DFT results

crystal, space group, case, theory, remark, result
OH-terminated α-cristobalite SiO₂(101) bearing 4.9 single Si–OH groups per square nanometer, -, "O atom (in a molecule with no bond to the surface; bonded to C; accepting 2 H bonds from O) of intact adsorbed 2,2,6,6-tetramethyl-3,5-heptanedione (enol), adsorbate coverage of 0.61 per nm²", r2SCAN+rVV10, -, bond distance R(O–C) 1.26 Å; shortest H···acceptor distance among hydrogen bonds accepted from O 1.50 Å; height relative to the topmost heavy atom of the surface before adsorption 1.6 Å
"hydroxylated monoclinic HfO2(-111), with 2.3 terminal OH and 2.3 bridging OH per nm²", -, "O atom (in C3H9HfO3; bonded to C and Hf, and to Hf of the surface; one of 2 alike) of the adsorbed product of the step O-H* + Hf(OMe)4 → O-Hf(OMe)3* + MeOH, coverage 0.76 per nm²", r2SCAN+rVV10, the product may have lower forms, bond distance R(O–C) 1.43 Å; bond distance R(O–Hf) 2.05 Å; bond length between adsorbate O and surface Hf 2.24 Å; height relative to the topmost heavy atom of the surface before adsorption 0.4 Å
4H-SiC, P63mc, "Ti on Si's site next to interstitial O, 4H polytype, charge 0, Cs symmetry", HSE06 at r2SCAN's lattice, the structure may be metastable in r2SCAN, O–C bond length at the defect 1.391 Å
clean Si(100)-p(2×2) surface with asymmetric dimers, -, "O atom (in C5H7O; bonded to C, and to Si of the surface) of reacted acetylacetone (enol) (split into C5H7O (on Si) and OH (on Si)), adsorbate coverage of 0.85 per nm²", r2SCAN+rVV10, other products may be lower, bond distance R(O–C) 1.28 Å; bond length between adsorbate O and surface Si 1.74 Å; height relative to the topmost heavy atom of the surface before adsorption 1.1 Å
W(110) (clean surface), -, "O atom (in C5MoO5; bonded to C, and to 2 W of the surface) of the adsorbed product of the step Mo(CO)6 → Mo(CO)5* + CO*, adsorbate coverage of 0.88 per nm²", r2SCAN+rVV10, the product may have lower forms, bond distance R(O–C) 1.39 Å; d_min(O_ads–W_surf) 2.11 Å; longest O–W(surf) bond length 2.23 Å; height relative to the topmost heavy atom of the surface before adsorption 1.7 Å
bare Mo(110), -, "O atom (in CO; bonded to C, and to Mo of the surface) of reacted CO2 (split into O (on Mo) and CO (on Mo)), coverage 0.89 per nm²", r2SCAN+rVV10, other products may be lower, bond distance R(O–C) 1.24 Å; bond length between adsorbate O and surface Mo 2.26 Å; height relative to the topmost heavy atom of the surface before adsorption 2.2 Å
bare Ru(0001), -, "O atom (in C8H10O2Ru; bonded to C, and to Ru of the surface; one of 2 alike) of the adsorbed product of the step Ru(dmbd)(CO)3 → Ru(dmbd)(CO)2* + CO* (dmbd = 2,3-dimethylbutadiene), coverage 0.99 per nm²", r2SCAN+rVV10, the product may have lower forms, bond distance R(O–C) 1.24 Å; bond length between adsorbate O and surface Ru 2.20 Å; height relative to the topmost heavy atom of the surface before adsorption 2.2 Å
β-Si3N4, P63/m, "C on N's site next to interstitial O, charge +2, C1 symmetry", r2SCAN, -, O–C bond length at the defect 1.380 Å; total spin moment m_spin 1 Bohr magnetons
clean amorphous InGaZnO₄, -, "O atom (in C5HF6O2; bonded to C, and to Zn of the surface) of reacted hexafluoroacetylacetone (enol) (split into C5HF6O2 (on In and Zn) and H (on O)), adsorbate coverage of 0.86 per nm²", r2SCAN+rVV10, "one small patch, and a learned potential made the glass; other products may be lower", bond distance R(O–C) 1.24 Å; bond length between adsorbate O and surface Zn 1.99 Å; height relative to the topmost heavy atom of the surface before adsorption 0.3 Å
dimerized (100) surface of Si₀.₅Ge₀.₅ with (2×1) periodicity and one hydrogen atom adsorbed on each dimer atom, -, "O atom (in C7H7O; bonded to C, and to Si of the surface) of reacted benzaldehyde (turned into C7H7O (with H from the slab, on Si)), adsorbate coverage of 0.82 per nm²", r2SCAN+rVV10, one random arrangement of the alloy; other products may be lower, bond distance R(O–C) 1.42 Å; bond length between adsorbate O and surface Si 1.65 Å; height relative to the topmost heavy atom of the surface before adsorption 1.5 Å